[HSE06] interstitial O near the interface of SiO2 on the polar faces of Al0.25Ga0.75N, 5.1 Å into the Al0.25Ga0.75N from interface 2, the N face, (000-1), of Al0.25Ga0.75N against SiO2, bonded to 2 Al + 2 Ga at charge +2, bonded to 3 Al at charge -2 (remark: one site in one model; a metastable level; this method missed its lab check): thermodynamic charge transition level ε(0/-1) referenced to the Al0.25Ga0.75N valence band maximum = 3.26 eV, energy from the 0/-1 defect transition level up to the Al0.25Ga0.75N CBM = 0.45 eV, thermodynamic charge-state transition energy (0/-1) measured from the valence band top of amorphous SiO2 = 4.21 eV, energy from the 0/-1 transition level up to the amorphous SiO2 CBM = 3.26 eV
[HSE06] N dangling bond backed by two Si, with the N replaced by O, near the interface of Si3N4 on polar Al0.25Ga0.75N, 1.8 Å into the amorphous Si3N4 from interface 2, the N face, (000-1), of Al0.25Ga0.75N against Si3N4 (remark: one site in one model; the defect moves or rebonds away from this site; this method missed its lab check): thermodynamic charge transition level ε(0/-2) referenced to the Al0.25Ga0.75N valence band maximum = 3.71 eV